Simulation summary

When the point defect Fe$_\text{Ti}$ in anatase (TiO$_2$) (charge state -2, spin state S = 2, symmetry close to D$_{2d}$) is calculated with DD-PBE0 on HSE06 geometries, the total net spin on iron atoms is 3.79 electrons, the total net spin on oxygen atoms is 0.36 electrons and the total net spin on titanium atoms is -0.15 electrons.
We ran HSE06 on the point defect Fe$_\text{i}$ in monoclinic HfO$_2$ in P2$_1$/c (q = +1, S = 3/2, approximately C$_i$ symmetry) and found that its total net spin on iron atoms is 2.93 electrons, its total net spin on hafnium atoms is -0.11 electrons and its total net spin on oxygen atoms is 0.18 electrons.
We ran DD-PBE0 on HSE06 geometries on Fe on In's site in bixbyite In2O3 in Ia-3 (charge +2, spin 3/2, on the In site with 6 O at a mean 2.18 Å, about S6 symmetry) and found that its total net spin on iron atoms is 3.19 electrons, its total net spin on indium atoms is 0.05 electrons and its total net spin on oxygen atoms is -0.24 electrons.
We ran HSE06 on the point defect Fe$_\text{i}$ in alpha-GaN (S = 3/2 center, net charge +1, symmetry ~C3v) and found that its total net spin on iron atoms is 2.77 electrons, its total net spin on gallium atoms is 0.02 electrons and its total net spin on nitrogen atoms is 0.20 electrons.
We ran DD-PBE0 on HSE06 geometries on the (Ge$_\text{Si}$ + Fe$_\text{i}$) complex in Si-I (Q = +1, S = 3/2, point group ~Cs) and found that its total net spin on iron atoms is 2.53 electrons, its total net spin on germanium atoms is -0.01 electrons and its total net spin on silicon atoms is 0.48 electrons.
When the point defect Fe$_\text{Si}$ in Si$_2$N$_2$O in Cmc2$_1$ (charge state 0, total spin 2, approximate point group C1) is calculated with r2SCAN on HSE06 geometries, the total net spin on iron atoms is 3.33 electrons, the total net spin on nitrogen atoms is 0.40 electrons, the total net spin on oxygen atoms is 0.17 electrons and the total net spin on silicon atoms is 0.10 electrons.
When the point defect Fe$_\text{i}$ in α-quartz SiO$_2$ in P3$_2$21 (charge state +2, total spin 2, approximate point group C1) is calculated with r2SCAN on HSE06 geometries, the total net spin on iron atoms is 3.69 electrons, the total net spin on oxygen atoms is 0.30 electrons and the total net spin on silicon atoms is 0.01 electrons.